DFT results

Task: estimate the DFT (PBEsol) result for the (110) face of Ti₄Ta₂C₅ [No. 12] (thickness t = 4.4 Å).
Answer: density of states within about 0.2 eV of the Fermi level 0.612 states/eV per atom

Task: estimate the HSE06 hybrid DFT result for the (100) surface of Co2PtNi8 [C2/m] (12.3 Å film) (remark: doubtful: the cells may be in different spin or electronic states, so their differences needn't come from the stated change).
Answer: density of states within about 0.2 eV of the Fermi level 0.208 states/eV per atom, spin polarisation near the Fermi level 12.44 % and largest spin moment on one atom 2.385 μB

Task: estimate the r2SCAN meta-GGA result for a slab cut parallel to the (110) plane of HfPd₂Sn (ca. 9 Å thick, outermost hafnium exchanged for titanium).
Answer: density of states within about 0.2 eV of the Fermi level 0.697 states/eV per atom

Task: estimate the BEEF-vdW result for a 2D sheet of LaBr₂ [No. 160] (2 monolayers).
Answer: density of states within about 0.2 eV of the Fermi level 1.607 states/eV per atom

Q: What does r2SCAN meta-GGA give for a (100) film of Sr2RhCuO6 (about 10 Å thick)?
A: The density of states within about 0.2 eV of the Fermi level is 0.167 states/eV per atom, the spin polarisation near the Fermi level is -86.39 % and the largest spin moment on one atom is 1.221 μB.

Task: estimate the r²SCAN+D3(BJ)-ATM result for the (100) face of BaScAu [No. 129] (thickness t = 12.0 Å).
Answer: density of states within about 0.2 eV of the Fermi level 1.336 states/eV per atom

Task: estimate the HSE06 hybrid DFT result for MgGa [No. 187].
Answer: density of states within about 0.2 eV of the Fermi level 0.328 states/eV per atom and mean Fermi velocity 13.27 10⁵ m/s

Q: What does r2SCAN meta-GGA give for TiNb [No. 139]?
A: The density of states within about 0.2 eV of the Fermi level is 1.687 states/eV per atom.

Q: What does HISS give for the (010) surface of Mn2Co3Si [Cmmm] (6.0 Å film)?
A: The density of states within about 0.2 eV of the Fermi level is 0.201 states/eV per atom, the spin polarisation near the Fermi level is 52.48 % and the largest spin moment on one atom is 4.084 μB.

Q: What does r2SCAN meta-GGA give for the (101) surface of VSn2 [I4/mcm] (10.3 Å film)?
A: The density of states within about 0.2 eV of the Fermi level is 0.645 states/eV per atom.

Q: What does BEEF-vdW give for a slab cut parallel to the (110) plane of Hf₂Au₃Cu (ca. 7 Å thick, outermost gold exchanged for mercury)?
A: The density of states within about 0.2 eV of the Fermi level is 0.841 states/eV per atom.

Task: estimate the r2SCAN meta-GGA result for the (100) face of Pt₃Ni [No. 139] (thickness t = 7.7 Å).
Answer: density of states within about 0.2 eV of the Fermi level 1.202 states/eV per atom, spin polarisation near the Fermi level -37.50 % and largest spin moment on one atom 1.020 μB